DFT results

Q: What does r2SCAN meta-GGA give for an O atom (bonded to 3 In and 1 Ga; 3.78 Å from the defect) at interstitial H (charge +1; as a hydroxyl; nearest metals Ga at 2.4 Å, Ga at 2.5 Å, Zn at 2.7 Å, Ga at 3.0 Å and Ga at 3.1 Å) in InGaZnO₄ (amorphous) (remark: not checked against measurements; a learned potential made the glass; without the cell's charged background, about 0.2 eV higher per unit of positive charge; with the core hole its sign may differ)?
A: The O 1s binding energy shift without final-state effects, relative to the O average in the defect-free film is 0.06 eV and the initial-state O 1s core-level binding energy shift relative to the same atom in the defect-free structure is 0.14 eV.

Q: What does r2SCAN meta-GGA give for an O atom (bonded to 2 In and 2 Zn; 3.24 Å from the defect) at an O vacancy holding one H (charge +1; as H on metal; the missing O was bonded to 1 In and 3 Zn; nearest metals In at 1.9 Å, Zn at 2.0 Å, Zn at 2.0 Å, Zn at 2.3 Å and Zn at 3.4 Å) in non-crystalline In-Zn oxide of metal composition In:Zn = 1:3 (remark: not checked against measurements; a learned potential made the glass; includes a lasting rearrangement of the glass; without the cell's charged background, about 0.2 eV higher per unit of positive charge; with the core hole its sign may differ)?
A: The O 1s binding energy shift without final-state effects, relative to the O average in the defect-free film is 0.10 eV and the initial-state O 1s core-level binding energy shift relative to the same atom in the defect-free structure is 0.04 eV.

Q: What does r2SCAN meta-GGA give for an O atom (bonded to 1 In, 1 Ga and 2 Zn; 2.72 Å from the defect) at interstitial H (charge +1; as a hydroxyl; nearest metals Zn at 2.4 Å, In at 2.4 Å, Zn at 2.5 Å, Zn at 2.7 Å and Zn at 2.7 Å) in amorphous mixed oxide of indium, gallium and zinc in the atomic proportions 1:3:2 (remark: not checked against measurements; a learned potential made the glass; without the cell's charged background, about 0.2 eV higher per unit of positive charge; with the core hole its sign may differ)?
A: The O 1s binding energy shift without final-state effects, relative to the O average in the defect-free film is 0.00 eV and the initial-state O 1s core-level binding energy shift relative to the same atom in the defect-free structure is 0.01 eV.

Q: What does r2SCAN meta-GGA give for an O atom (bonded to 1 In and 2 Ga; to 1 In, 2 Ga and 1 Zn without the defect; 3.48 Å from the defect) at interstitial H (charge +1; as a hydroxyl; nearest metals In at 2.4 Å, Ga at 2.5 Å, Ga at 2.6 Å, Ga at 2.8 Å and Ga at 3.0 Å) in amorphous In-Ga-Zn oxide (In:Ga:Zn = 1:4:1) (remark: not checked against measurements; a learned potential made the glass; without the cell's charged background, about 0.2 eV higher per unit of positive charge; with the core hole its sign may differ)?
A: The O 1s binding energy shift without final-state effects, relative to the O average in the defect-free film is 0.38 eV and the initial-state O 1s core-level binding energy shift relative to the same atom in the defect-free structure is 0.10 eV.